Simulation summary

the ligand redistribution Co(CH₂CHCH₂)(CO)₃(g) + SiH(CH₃)₃(g) → CoH(CO)₃(g) + Si(CH₂CHCH₂)(CH₃)₃(g) was studied in ωB97X-D3(BJ), where its Co–H internuclear separation for the new bond in the first-listed product equals 1.50 Å, its BO_Mayer(Co–H) of the new bond in product 1 equals 0.70, its Hirshfeld atomic charge of cobalt in product 1 equals -0.07 e, its length of the new silicon–carbon bond in the second reaction product equals 1.89 Å, its Mayer bond order between the newly bonded Si and C atoms in the second product equals 1.03 and its Hirshfeld charge on Si in the second product equals 0.39 e.

the entrance-channel complex of the gas-phase CoH(PF₃)₄ + Cl → Co(PF₃)₄ + HCl abstraction (spin doublet) was studied in ωB97X-D3(BJ), where its d(Co–H) for the bond broken by the reaction equals 1.48 Å, its MBO of the Co–H bond that breaks in the reaction equals 0.68, its Cl-H internuclear distance for the bond formed in going from reactants to products equals 3.08 Å and its Mayer bond order of the new Cl–H bond made by the reaction equals 0.00.